Calculated properties

Compound  System  Functional  Electron work function [eV]  observed
9R Li(11-20) surface  7.7 Å thick layer  DFT (PBEsol)  2.89  Li (Im-3m): work function = 2.87 eV